1. (100)-(2×1) Si0.5Ge0.5 with one H on each dimer atom, etch step F2(g) → F (on a further Si) + F (on its neighbour Ge and the site's own Ge), with the surface's Ge-Ge (the named bond) parted (the first reaction of F2 near the Ge-Ge back bond of (*Ge)2(*SiH)GeH), 1.22 nm² cell: rev-vdW-DF2//r2SCAN+rVV10 (remark: not checked against measurements; one random arrangement of the alloy) reaction energy referenced to the separated reactants -5.00 eV
2. methylated amorphous SiO2 with 2.8 × 10¹⁴ Si-CH3/cm² and 1.4 × 10¹⁴ OH/cm² (SiOCH model), reaction O-H* + MoO2Cl2 → O-MoO2Cl* + HCl at a full inhibitor layer of butylphosphonic acid (bound by BuPO3H2 + OH* → PC4H10O3* + H2O; 0.7 per nm²), 1.45 nm² cell: r2SCAN+rVV10 (remark: not checked against measurements; one patch of a glass that a learned potential made; the slab may have a lower form) final-state energy with products adsorbed, relative to reactants at infinite separation 0.26 eV
3. (0001) surface of LaF3, ligand transfer F* + Hacac → acac* + HF, which hands acac to a top La atom (originally bonded to 9 F), 1.33 nm² cell: HSE06-D3(BJ)//r2SCAN+rVV10 (remark: not checked against measurements; other bonds change too) energy of the adsorbed products relative to the separated reactants, before desorption -0.55 eV
4. SiO* dissociation to O* and Si* on the Al/Ni-terminated NiAl(110) surface: optB88-vdW//rev-vdW-DF2 (remark: not checked against measurements) ΔEr (each adsorbed species calculated separately) 0.13 eV
5. dehydrogenation of CH3CH2OH* to CH3CH2O* by adsorbed N,N'-dimethylacetamidinate to form the adsorbed amidine on Ru(0001), HMe-amd: N,N'-dimethylacetamidine, Me-amd: N,N'-dimethylacetamidinate: RPBE//rev-vdW-DF2 (remark: not checked against measurements) ΔEr (each adsorbed species calculated separately) -0.11 eV
6. H-terminated Si(100)-(2×1), one H per surface dimer atom, reaction Si-H* + MoO2Cl2 → Si-MoO2Cl* + HCl (with one of its O inserted into a bond of the surface), 1.18 nm² cell: rev-vdW-DF2//r2SCAN+rVV10 (remark: not checked against measurements; a structure isn't fully relaxed; other bonds change too) E(separated products) − E(separated reactants) 0.90 eV, byproduct desorption energy, E_des 0.45 eV
7. a-Al2O3 with a surface OH coverage of 7.2 per nm², reaction GeH4 → GeH3* + H* (with the H going to the surface's O), 1.11 nm² cell: r2SCAN+rVV10 (remark: not checked against measurements; one patch of a glass that a learned potential made; the slab has a lower form) adsorbed-product state energy with respect to the isolated reactants (with annealing of the surface) 0.19 eV
8. H loss from cyclo[CCCH2CH2CCCH2CH]* to the surface, giving cyclo[CCCH2CHCCCHCH2]* + H*, on Ir(211): r2SCAN+rVV10//rev-vdW-DF2 (remark: not checked against measurements) ΔEr (each adsorbed species calculated separately) -0.29 eV
9. decomposition of surface-bound CH3CHCH2 to surface-bound CH2CHCH2 and H on Rh(111) with 9.9 coadsorbed CO per nm², 1.01 nm² cell: rev-vdW-DF2 (remark: not checked against measurements) ΔEr (each adsorbed species calculated separately) -0.20 eV
10. COOH(ads) → CO2(ads) + H(ads) on Mo(110) at an O precoverage of 10.7 nm⁻², 1.12 nm² cell: RPBE//rev-vdW-DF2 (remark: not checked against measurements; the layer rearranges into a lower form than its reference; the layer has a lower arrangement that the search missed) ΔEr (each adsorbed species calculated separately) 0.49 eV
11. hydroxylated (-111) surface of monoclinic ZrO2, with 4.5 bridging OH groups per nm², reaction O-H* + MoO2Cl2 → O-MoO2Cl* + HCl at a full inhibitor layer of acetylacetone (enol) (bound by Hacac + OH* → C5H7O2* + H2O; 3.0 per nm²), less one molecule per cell,, 1.33 nm² cell: r2SCAN+rVV10 (remark: not checked against measurements; the reference layer relaxed to a lower form) E(separated products) − E(separated reactants) -1.16 eV
12. clean tungsten (110) surface, reaction MoF6 → MoF5* + F* at a full inhibitor layer of pyridine (bound by pyridine → C5H4N* + ½ H2; 4.7 per nm²), less one molecule per cell,, 1.48 nm² cell: r2SCAN+rVV10 (remark: not checked against measurements; the inhibitors move aside, over an unknown barrier) final-state energy with products adsorbed, relative to reactants at infinite separation -3.90 eV